TaMoAu in C2/m / DFT (r2SCAN) / E_f: -0.1 eV atom⁻¹
ScCu₄Al (111) in #216 / DFT (r2SCAN) (remark: on the Sc side of (111), C next to Sc, H to Cu and Sc) / E_ads(dissociated CH₄, adjacent fragments, r2SCAN): 0.13 eV
ZrNb₂C₃ in #71 / DFT (r2SCAN) / volume per atom: 12 Å3/atom
ditantalum nitride (Ta₂N) in #164, (011̄3) slab / DFT (r2SCAN) / work function φ: 4.0 eV
CrRh₂Ir₄ in #12 / DFT (r2SCAN) / maximum atomic magnetic moment μ_max: 2.44 μ_B / Js: 0.00 T / absolute spin polarisation at the Fermi level: 0.00 % / energetic preference for ferromagnetism over the lowest-lying alternative ordering: -33.8 meV per magnetic atom
ScTaBC in #63 / DFT (r2SCAN) / bulk modulus B: 214 GPa
Hf₂ZrO₆ in #162 / DFT (r2SCAN) / bulk modulus B: 209 GPa
Ca₂PdAu in #123 / DFT (r2SCAN) / crystal density: 7.06 g/cm3 / energy above the lowest-energy combination of other phases: 37 meV atom⁻¹ / cohesion energy: 3.67 eV atom⁻¹ / electronic DOS g(EF): 0.41 per eV per atom
ReAlGe in #129 / DFT (r2SCAN) / E_f: -0.2 eV atom⁻¹
Ba(OH)I in Pnma, start: r²SCAN / GW (G0W0 from r2SCAN) / computed band gap: 6.4 eV
W₇N₈ in #40 / DFT (r2SCAN) / volume per atom: 11 Å3/atom
CsPd14AgBS2 in P1 / DFT-PBEsol / net magnetization: 0.0 μ_B/atom
Ra₂TeO₅ in #62 / DFT-PBEsol / bulk modulus B: 83 GPa
SrY₂Te₄ in #62 / r2SCAN+rVV10 / E_f: -1.8 eV atom⁻¹
Tl₂TiO₃ in #62 / DFT (r2SCAN) / E_f: -2.1 eV atom⁻¹
Zr₂₄GeO₄₇ (001) in #1 / DFT (r2SCAN) / specific surface energy: 1.4 J/m2
CsMg₄P₃ in #123 / r2SCAN+rVV10 / volume per atom: 25 Å3/atom
Be₂GeSiP₄ in #121 / r2SCAN+rVV10 / crystal density: 2.97 g/cm3 / cohesion energy: 4.25 eV atom⁻¹
Ca₃Pt₂ in #127 / DFT-PBEsol / volume per atom: 24 Å3/atom
Ta4Pt2C3 in P-3m1, no spin / DFT (r2SCAN) / crystal density: 16.29 g/cm3 / cohesion energy: 7.93 eV atom⁻¹ / electronic DOS g(EF): 0.454 per eV per atom
CsNb₆Sb₆ in #166 / r2SCAN+rVV10 / crystal density: 6.88 g/cm3 / cohesion energy: 4.83 eV atom⁻¹ / electronic DOS g(EF): 0.70 per eV per atom
KTO (KTaO₃) in #221, (100) slab / r2SCAN+rVV10 / specific surface energy: 1.1 J/m2
ThZrO₄ in #13 / DFT (r2SCAN) / volume per atom: 14 Å3/atom
MoReSi₃ (103) in #107 / DFT (r2SCAN) / specific surface energy: 1.9 J/m2
Zr4W3Re5 in R-3m, (01-15) surface / DFT (r2SCAN) / specific surface energy: 3.1 J/m2
Rb₃GdMgHfO₆ in #188 / r2SCANh / computed band gap: 5.0 eV
MgHg10TcSe4S8 in P1 / r2SCAN+rVV10 / bulk modulus B: 58 GPa
SrCo₂Al₉ (112̄1) in #191, spin polarization neglected / DFT (r2SCAN) / specific surface energy: 1.5 J/m2
WC-type ruthenium monoboride (101̄0) / DFT (r2SCAN) / specific surface energy: 2.8 J/m2
Na₃PtAg₂Sn₃ (101) in #62 / DFT (r2SCAN) / work function φ: 3.1 eV
barium cyanamide (BaCN₂) in #12 / r2SCAN+rVV10 / E_f: -1.0 eV atom⁻¹; vs lab value: BaCN2 (phase not stated): formation enthalpy = -63.6 kcal/mol (298 K)
Nb₂CSe₂ in #156 / r2SCAN+rVV10 / bulk modulus B: 73 GPa